DFT results

We ran RPBE//rev-vdW-DF2 on CH2(ads) on Ru(0001) precovered with cyclopentadienyl (Cp) groups at 1.9 per nm² (in-plane cell area 1.59 nm²) (remark: the same calculation in rev-vdW-DF2 missed its lab check on clean surfaces) and found that its formation energy referenced to gas-phase CH4 and H2 is 1.11 eV.